Computed values

At the r²SCAN+rVV10 level, Cs3CaCe3S8 (space group R-3m) shows a nearest-neighbour Ce–S distance of 2.76 angstrom, a nearest-neighbour Ca–S distance of 2.85 angstrom and a nearest-neighbour Cs–S distance of 3.48 angstrom.

According to r2SCAN, In3 Sn2 Sr3 (space group Cmcm) has an interband imaginary permittivity ε″ at 0.5 eV of 39, an interband imaginary permittivity ε″ at 0.75 eV of 27, an interband imaginary permittivity ε″ at 1 eV of 21, an interband imaginary permittivity ε″ at 1.25 eV of 22, an interband imaginary permittivity ε″ at 1.5 eV of 22 and an interband imaginary permittivity ε″ at 2 eV of 27.